Calculated properties

Q: What does binary-encounter-Bethe (BEB) theory on G0W0 levels//ωB97X-D3(BJ) give for gaseous SrBr2 (name: strontium dibromide) (remark: this method missed its lab check)?
A: The total electron-impact ionization cross section at the peak is 13.6 Å².

Q: What does r2SCAN + transition-state theory give for V_O in a-In-Ga-Zn-O (In:Ga:Zn = 2:1:2) (161-atom sample no. 7) (remark: a learned potential made the glass; not checked against measurements)?
A: The log10 of the diffusion pre-exponential factor D0 in cm²/s, charge state +2, 100 to 400 °C is -0.7.

Task: estimate the optB88-vdW//rev-vdW-DF2 result for CH₃N(CH₂)CH₂CH₂N* on Al-terminated Ni₂Al₃(10-11) (remark: the same calculation in rev-vdW-DF2 missed its lab check).
Answer: energy of formation from CH₄(g), NH₃(g) and H₂(g) 1.41 eV

Q: What does DFT-HSE06 give for interstitial Mg in InAl3P4 (P-43m) (an ordered alloy, with the pure elements as reservoirs) (remark: a lower state may be missing; not checked against measurements)?
A: The ΔHf (EF = E_VBM + Eg/2) is 1.12 eV, the energetically most favorable charge state, Fermi level halfway between VBM and CBM is 2 e, the formation energy in the +2 charge state with the Fermi level at the valence band maximum is -1.28 eV and the formation energy in the +1 charge state with the Fermi level at the valence band maximum is 0.83 eV.

Task: estimate the DFT-PBEsol result for Cu substitution for Si at the (103)[010] symmetric tilt GB in C11b-type WSi₂ (one solute atom per 1.00 nm²) (remark: not checked against measurements).
Answer: Rice-Wang change in cleavage work per impurity atom (negative when embrittling), impurity left in place on cleavage 0.94 eV

Task: estimate the DFT-r2SCAN result for CdSe (cadmium selenide) (P6₃mc, no. 186) (wurtzite structure, in tension along [2-1-10], other stresses relaxed).
Answer: transverse strain perpendicular to the loading direction and to [0001] at 1% tensile strain -0.5 %, transverse strain perpendicular to the loading direction and to [0001] at 2.5% tensile strain -1.2 %, transverse strain perpendicular to the loading direction and to [0001] at 5% tensile strain -2.6 %, transverse strain perpendicular to the loading direction and to [0001] at 7.5% tensile strain -4.1 %, transverse strain perpendicular to the loading direction and to [0001] at 10% tensile strain -5.6 % and transverse strain perpendicular to the loading direction and to [0001] at 12.5% tensile strain -7.2 %

Q: What does r2SCAN+rVV10 on r2SCAN geometries give for an excess W atom in non-crystalline LaAlO₃ (charge 0, mean over cells) (remark: not checked against measurements; a learned potential made the glass)?
A: The energy barrier to migrate 10 Å from the most stable site is 2.81 eV.

Task: estimate the r2SCAN+rVV10 on rev-vdW-DF2 geometries result for an ordered monolayer of the sulfonic acid C12H26O3S (R-SO3H → RSO3* + H*, R = dodecyl, H* on a surface anion) on clean (110) facet of RuO₂ (3.4 molecules per nm², 2 per cell) (remark: not checked against measurements; r2SCAN+rVV10's magnetism here may be an artefact).
Answer: work function of the surface without the monolayer 5.61 eV

Task: estimate the r2SCAN-D4//ωB97X-D3(BJ) result for the gas-phase dissociative ionization e⁻ + YH(OiPr)2 → Y(OiPr)2 + H⁺ + 2 e⁻ (remark: not checked against measurements).
Answer: thermochemical threshold at 0 K 16.39 eV

Q: What does HSE06 ΔSCF give for an Al atom (bonded to 5 O at 1.86 to 2.02 Å; 2.9 Å from the defect's centre; 4.3 Å into the amorphous Al2O3 from the interface at the C face (000-1) of 4H-SiC) at an O vacancy (charge +2; 5.3 Å into the amorphous Al2O3 from the interface at the C face (000-1) of 4H-SiC) in a stack of 4H-SiC(0001)/Al₂O₃ interface structure (remark: atoms' shifts narrowly missed their lab check; one small model of the interface; includes a wider rearrangement of the stack; the frozen core made Al's shifts 12% off in test molecules)?
A: The defect-induced shift in the Al 2p binding energy of the same atom is 1.28 eV.

Task: estimate the HSE06+D3(BJ) result for an O vacancy near the interface of amorphous SiO₂ on one-layer MoS₂ (4.0 Å into the amorphous SiO2 from interface 2, at a site bonded to 2 Si) (remark: one site in one model; one charge is only metastable; this method missed its lab check; includes rebonding).
Answer: ΔQ between the relaxed geometries of charge states +1 and 0 15.4 amu^½ Å

Task: estimate the PBEsol ΔSCF on r2SCAN+rVV10 geometries result for an O atom (bonded to C, and to Ti of the surface; accepting an H bond from O) of intact adsorbed acetylacetone (enol) on TiO₂(101) (anatase, clean surface) (coverage 0.86 per nm²).
Answer: O 1s BE (vs. E_vac of the adsorbate-free surface, one-point calibration to experiment) 537.72 eV and O 1s binding energy shift relative to the substrate peak 2.05 eV

Q: What does r2SCAN+rVV10 give for the etch step (*N)2SiF2 + H(g) → (*N)SiF2• + *NH (H• breaking the Si-N back bond, from the N side; once the site has reacted with 1 HF) on amorphous Si3N4 with 4.3 F and 4.3 NH per nm² (at a site with one Si that starts bonded to F at 1.58, F at 1.58, N at 1.72 and N at 1.74 Å, whose 1.74 Å bond breaks, 1.16 nm² cell) (remark: its edge-sharing tetrahedra may be unusually reactive; one patch of a glass that a learned potential made; one site of one small amorphous model; the surface is metastable, as it has a lower form)?
A: The change in outward dipole moment per cell from the initial surface to the adsorbed products is 0.05 e Å.

Q: What does DFT-HSE06 give for N_O-H complex near the a-Al₂O₃/a-InGaZnO₄ interface (6.5 Å into the amorphous InGaZnO4 from interface 1) (remark: one site in one model; includes a wider rearrangement of the stack; an unsure charge correction; its depth differs with its charge; the passivant doesn't stay bonded at the defect; not checked against measurements)?
A: The passivation reaction energy at the midgap Fermi level of amorphous InGaZnO₄, chemical potential set by H₂ molecules (negative if exothermic) is -1.25 eV.

Q: What does DD-r2SCAN give for In on Si's site next to Pt on Si's site in diamond cubic Si (Fd-3m) (net spin 1 μB at charge 0 and 0 μB at charge -1) (remark: such values missed their lab check)?
A: The photoluminescence linewidth at 0 K for recombination of a conduction-band electron with the defect in charge state 0 is 0.10 eV and the emission linewidth at 0 K for hole capture by the -1 charge state is 0.09 eV.

Task: estimate the r2SCAN+rVV10 result for a slab model of the orthorhombic Pca21 ZrO₂ (100) surface (free-standing, 6 cation layers) (polar axis c, 1×2 cell, bare, doped with 2 In for Zr and 1 O vacancy per 51 Å² cell, dopants in the second cation layer) (remark: not checked against measurements).
Answer: average bond-vector distortion on doping, cation layer 1 counted from the dopant side 0.56 Å, average bond-vector distortion on doping, cation layer 2 counted from the dopant side 0.36 Å, average bond-vector distortion on doping, cation layer 3 counted from the dopant side 0.11 Å, average bond-vector distortion on doping, cation layer 4 counted from the dopant side 0.04 Å, average bond-vector distortion on doping, cation layer 5 counted from the dopant side 0.02 Å and average bond-vector distortion on doping, cation layer 6 counted from the dopant side 0.02 Å

Q: What does PBE0-D3(BJ) on r2SCAN+rVV10 geometries give for the reaction B-O + H2 → B-H + H-O of one molecule with one B-O bond in boron-doped amorphous silica (4 B per 15 Si, Si₃₀B₈O₇₂ supercell) (at one 1.37 Å bond picked as typical, with the attacked B bonded to 3 O, and the leaving O to 1 B and 1 Si at an angle of 118° to the bond) (remark: the same calculation in r2SCAN+rVV10 missed its lab check on reaction energies; the glass is a bond-switching model; the attacked bond doesn't fully break)?
A: The ΔEr with respect to the isolated gas molecule and the empty glass host (exothermic if < 0) is 0.91 eV.

Q: What does DFT-HSE06 give for nitrogen vacancy (V_N) in the vicinity of the Si₃N₄/Si(111) interface (0.8 Å into the amorphous Si3N4 from interface 1, at a site bonded to 3 Si) (remark: one site in one model; one charge is only metastable; this method missed its lab check)?
A: The +1/-1 CTL referenced to the VBM of amorphous Si₃N₄ is 2.66 eV and the thermodynamic transition level (+1/-1), energy below the conduction band minimum of amorphous Si₃N₄ is 1.79 eV.

Task: estimate the rev-vdW-DF2 result for the reaction Co(iPr-amd)2* → Co(CH3CH(CH3)NC(CH2)NCH(CH3)CH3)(iPr-amd)* + H* on Si-terminated CoSi2(111) precovered with 4.0 I per nm² (1.49 nm² cell, iPr-amd: N,N'-diisopropylacetamidinate).
Answer: C-H separation at the saddle point for the dissociating bond 1.51 Å, abs(ν_imag) at the TS, rigid slab 1288 cm^-1, Bader charge on the adsorbate in the transition state (net) -0.15 e and ZPE(TS) − ZPE(reactant state) -0.15 eV

Q: What does DFT-HSE06 give for F at the O position adjacent to H at an interstitial site in ordered Hf₀.₅Zr₀.₅O₂ (Pc, no. 7) (on the O site with 1 Hf + 2 Zr neighbours at a mean 2.11 Å, net spin 0 μB at charge +2 and 1 μB at charge +1) (remark: one charge is never the lowest (negative U); the pair isn't bound at some charges; such energies were too low in their lab check)?
A: The vertical optical ionization energy, electron to the conduction band, initial charge state +1 is 1.57 eV.

Q: What does DFT-HSE06 give for Ir at an interstitial site in alpha-alumina (charge 0, spin 1/2, about C1 symmetry, nucleus: Al with 6 O at 1.85 to 1.97 Å, 4.11 Å from the atom with the most spin) (remark: this charge is never the stable one)?
A: The e²qQ/h of ²⁷Al is 1.91 MHz, the EFG asymmetry (Vxx − Vyy)/Vzz is 0.62, the N↑ − N↓ in the atom's Voronoi cell is 0.006 electrons, the site-projected net spin of s character (PAW sphere) is 0.002 electrons, the p-projected spin magnetization within the atom's PAW sphere is 0.003 electrons and the d-orbital spin population in the atom's PAW sphere is 0.001 electrons.

Task: estimate the ωB97M-V/SMD//B3LYP-D4 result for the reaction Si(OH)₃-OGa(OH)₂(H₂O) + HF + H₃O⁺ (aqueous Si–O cleavage, Ga silicate cluster model) (3 further explicit waters, etchant at 1 mol/L, its parts already together, associative path) (remark: this method missed its lab check; the metal has fewer neighbors than in many solids, so may react far more easily than its film; the metal may hold too few waters; forms with a further bridge, which can be much lower, were left out).
Answer: log10 of the Eyring rate constant per bond (s⁻¹) at 25 °C and 1 M preassociated etchant 2.9

Task: estimate the DD-r2SCAN result for Rh at the Ga position in CuAu-I ordered In₀.₅Ga₀.₅As (P-4m2, no. 115) (net spin 1 μB at charge +1 and 2 μB at charge 0) (remark: the spin is unsure; such values missed their lab check).
Answer: photoluminescence linewidth at 0 K for recombination of a conduction-band electron with the defect in charge state +1 0.10 eV and emission linewidth at 0 K for hole capture by the 0 charge state 0.09 eV

Q: What does DFT-HSE06 give for Co on Zr's site in monoclinic ZrO2 (P21/c) (charge -2, spin 3/2, about C1 symmetry, nucleus: Co with 6 O at 2.06 to 2.32 Å, part of the defect and with the most spin) (remark: transition-metal guests' couplings missed their lab check; the orbital term is left out, and may be large)?
A: The ⁵⁹Co principal hyperfine coupling constant (smallest in magnitude) is -144 MHz, the ⁵⁹Co HFC principal value Aii of intermediate magnitude is -175 MHz, the ⁵⁹Co principal hyperfine coupling constant of largest magnitude is -205 MHz and the cobalt-59 Fermi contact coupling due to core polarisation is -239 MHz.

Q: What does rev-vdW-DF2 give for the band of the symmetric Si-O stretch of O bonded to two Si (mixed with the Si-C stretch of CH2 bonded to C and Si; the lower in wavenumber of 2 such; one mode per cell) at the reacting site after the step O-H* + O-Si(nPr)Cl2* → (O)2Si(nPr)Cl* + HCl (earlier: Si(nPr)Cl3 binds at O-H and loses Cl as HCl) on a-SiO₂ with 4.1 surface OH sites per nm² (1.5 nm² cell) (remark: one small patch, and a learned potential made the glass; the product may have lower forms)?
A: The average length of the stretching bonds is 1.661 Å.

Q: What does RPBE//r2SCAN+rVV10 give for the reaction GeH4(g) → GeH3* + H* (dissociative adsorption; GeH3 goes to the Ga atom and H to the As atom) at two bonded surface atoms (bare Ga and bare As) on adsorbate-free GaAs(110) (1.35 nm² cell) (remark: r2SCAN+rVV10 missed its lab check on barriers)?
A: The barrier height referenced to the adsorbed state is 1.19 eV, the ΔE‡ measured from the infinitely separated reactants is 1.32 eV, the reverse activation energy is 0.77 eV and the energetic span of the reaction path (largest rise from any state to a later one) is 1.32 eV.

Task: estimate the LAK on r2SCAN geometries result for a Ga atom (with a share of the trapped electrons; neighbours O at 1.97, 1.97, 2.04 and 2.08 Å; nearest metal Ga at 2.44 Å; 2.24 Å from the defect) at interstitial H (charge -1; as a hydroxyl; nearest metals Ga at 2.2 Å, Zn at 2.5 Å, Ga at 2.5 Å, Ga at 2.7 Å and Ga at 3.1 Å) in non-crystalline Ga-Zn oxide of metal composition Ga:Zn = 5:1 (remark: such values missed their lab check; a learned potential made the glass; metals trap two of the electrons; includes a lasting rearrangement of the glass).
Answer: ⁷¹Ga C_Q -24.6 MHz and electric-field-gradient (EFG) asymmetry η 0.71

Task: estimate the PBEsol on HSE06 geometries result for Ni on Mg's site in MgO (Fm-3m) (charge +1, spin 1/2, about D4h symmetry, nucleus: Ni with 6 O at 1.94 to 2.13 Å, part of the defect and with the most spin) (remark: transition-metal guests' couplings missed their lab check; much of the isotropic part may be the PAW potential's error; the orbital term is left out, and may be large).
Answer: Fermi contact term for ⁶¹Ni 38.6 MHz

Q: What does RPBE on rescaled r2SCAN geometries give for a substrate-free layer, 3.08 nm thick, parallel to the (111) plane of Rh (rhodium) (Fm-3m, no. 225) (14 atomic layers, with 8 O atoms/nm² adsorbed in an ordered layer on the top face, 300 K, current along [10-1]) (remark: not checked against measurements; for the clean film: functionals differ widely on its moments)?
A: The ballistic conductance relative to the clean film along the same crystal direction is 0.840.

Q: What does ωB97M-V/C-PCM//B3LYP-D4 give for Si-H bond oxidation by HO₂⁻ in water (Si cluster model SiH(SiH₃)₂-H) (6 further explicit waters, etchant at 1 mol/L, multistep oxidation) (remark: this method missed its lab check; the change with temperature is unreliable)?
A: The lg(k/s⁻¹) per bond from Eyring theory at 80 °C and c(etchant) = 1 mol/L is -0.9.

Task: estimate the optB88-vdW//rev-vdW-DF2 result for the reaction Ir(cyclo[CCH2CH2CHCHCH2CH2CH])(MeCp)* → Ir(MeCp)* + cyclo[CCH2CH2CHCHCH2CH2CH]* on Ir(111) precovered with 5.0 O per nm² (1.61 nm² cell) (remark: the same calculation in rev-vdW-DF2 missed its lab check on clean surfaces' barriers; an adsorbate's ring lies on the surface, and has nearly left its metal; only an estimate, as no saddle converged).
Answer: reaction barrier measured from the adsorbed reactant 2.04 eV

Q: What does RPBE on rescaled rev-vdW-DF2 geometries give for the Zr_Ti defect 3.8 Å beneath the Si/Ti-terminated (0001) surface of Ti₅Si₃ (remark: the same calculation in rev-vdW-DF2 missed its lab check on pure metals)?
A: The substitution energy of Zr for Ti relative to bulk Zr and bulk Ti is 0.62 eV.